Crystal  System  Method  Remark  Hf-177 isotropic HFCC [MHz]  ¹⁷⁷Hf anisotropic hyperfine parameter b (A∥ = a + 2b) [MHz]
monoclinic HfO<sub>2</sub>  substitutional titanium on the hafnium site adjacent to an oxygen vacancy, charge -1, spin 1/2, on the O site with 3 Hf at a mean 2.08 Å, about C1 symmetry, nucleus: Hf with 6 O at 2.03 to 2.27 Å, 3.31 Å from the atom with the most spin  PBEsol on HSE06 geometries  hardly checked against measurements for such a metal; the isotropic part lacks core polarization  -22.7  -1.05